tetragonal CoZn in #123, (101) slab / r2SCAN / work function φ 4.77 eV
tetragonal Ta2TcC2 in #129, (110) slab / r2SCAN / work function φ 4.01 eV